Simulation summary

* 4H-SiC (P63mc, no. 186), Zr substituting for C, 4H polytype, quasi-cubic (k) C site, charge +2, Zr relaxed off the site, no free-carrier scattering, 1e20 defects/cm³, averaged over directions: r2SCAN + T-matrix and Boltzmann transport (remark: this method missed its lab check on dopants that give free carriers; the defect's scattering is probably a little low) lattice thermal conductivity at 200 K 169 W/(m K), lattice thermal conductivity at 400 K 87.9 W/(m K), lattice thermal conductivity at 600 K 65.7 W/(m K)
* tetragonal HfO2, Sc substituting for Hf, with the pure elements as reservoirs: hybrid DFT (HSE06) (remark: a hybrid suits this metal reservoir poorly; not checked against measurements) formation energy with Fermi level in mid gap 0.53 eV, most stable charge with Fermi level in mid gap -1 e, formation energy with Fermi level at valence band top (charge +1) 0.77 eV, formation energy with Fermi level at valence band top (charge -1) 3.69 eV
* clean (110) surface of tungsten, reaction HfCp2Me2 → Hf(C5H5)2Me* + Me* (HfCp2Me2 = bis(cyclopentadienyl)dimethylhafnium) at a full inhibitor layer of ethanol (bound by EtOH → C2H5O* + ½ H2; 6.7 per nm²), less one molecule per cell,, 1.48 nm² cell, gas at 10 Pa: transition-state theory on optB88-vdW//r2SCAN+rVV10 (remark: not checked against measurements; an unconfirmed saddle; the reference layer relaxed to a lower form; with estimated vibrations) Arrhenius activation energy of the reaction from the adsorbed state (250 °C) 2.19 eV, log10 of the rate constant of the reaction from the adsorbed state in s⁻¹ (250 °C) -11.1, log10 of the forward rate per site in s⁻¹, ignoring the reverse reaction (250 °C) -18.2
* bare amorphous InGaZnO4, recoil ejection of O from the surface, kick along the outward normal to the O atom, which has 1 O-In and 1 O-Ga bonds to the surface and is outermost, 1.16 nm² cell at 0 K: r2SCAN molecular dynamics (remark: not checked against measurements; a learned potential made the glass; from the kinematics of one elastic head-on hit from behind, so not a sputtering threshold) minimum He ion energy to give the threshold recoil 9.15 eV, minimum Ne ion energy to give the threshold recoil 5.94 eV, minimum Ar ion energy to give the threshold recoil 7.17 eV, minimum Kr ion energy to give the threshold recoil 10.9 eV, minimum Xe ion energy to give the threshold recoil 15.1 eV, minimum electron energy to give the threshold recoil 41.1 keV
* aqueous conversion of [BiF(H2O)7]²⁺ (dodecahedral, singlet) to [BiF(H2O)5]²⁺ (pentagonal pyramidal, singlet), balanced by liquid water: PBE0-D3(BJ)/SMD//B3LYP-D4 with no outer waters (remark: not checked against measurements) standard Gibbs energy change at 25 °C 7.9 kJ/mol
* diamond cubic Si, substitutional Ba atom: r2SCAN with HSE06 band edges (remark: not converged with the cell's size; unreliable, as a larger cell changes the relaxation energy greatly) mean phonon energy (electron capture at charge +1) 39 meV
* Cu (Fm-3m, no. 225), [1-12]-oriented step edge on the (110) face, unreconstructed, one layer high: r2SCAN+rVV10 on rescaled PBEsol geometries (remark: this method missed its lab check) step formation energy per length (extrapolated to an isolated step from terraces 4.1 to 12.4 Å wide) 42.7 meV/Å
* the aqueous equilibrium [MoO2(OH)2(H2O)] + HF ⇌ [MoO2F(OH)(H2O)2]: LC-ωPBE-D3(BJ)/SMD//B3LYP-D4 with no outer waters (remark: not checked against measurements, and ωB97M-V/SMD's mean absolute error on binding constants is 8.1 log units) log10 of the equilibrium constant at 25 °C 5.6
* Lu3Pd2Ga9 (Immm, no. 71), r2SCAN structure, axes a < b < c: r2SCAN+SOC mean Fermi velocity 6.36 ×10⁵ m/s
* gas-phase dissociative electron attachment e⁻ + SeMe(SMe) → SeMe⁻ + SMe: B2GP-PLYP-D3(BJ)//ωB97X-D3(BJ) (remark: not checked against measurements) thermochemical threshold energy at 0 K 0.69 eV
* polar orthorhombic (Pca21) Hf0.5Zr0.5O2 with Al on 3.12% of the cation sites, Y on 3.12% of the cation sites and compensating vacancies on 1.56% of the O sites, stress-free, one quasi-random Hf15Zr15AlYO63 cell, uniform polarization reversal with the polar and spacer layers swapping roles: r2SCAN+rVV10 (remark: not checked against measurements; another path to the same state is lower) switching barrier 89.8 meV per formula unit
* the aqueous oxidation of the Si-Si bond of Si(OH)3-SiH3 (a cluster model of silicon) by Cl2, 3 further explicit waters, etchant at 1 mol/L, one-step oxidation: ωB97M-V/C-PCM//B3LYP-D4 (remark: this method missed its lab check) Gibbs energy of the reactant complex relative to the separated reactants (25 °C) 16.6 kJ/mol, Gibbs energy of the transition state relative to the separated reactants (2 Si-Cl bonds form, Si-Si breaks and Cl-Cl breaks, 25 °C) 85.1 kJ/mol, Gibbs energy of the product complex relative to the separated reactants (25 °C) -409.5 kJ/mol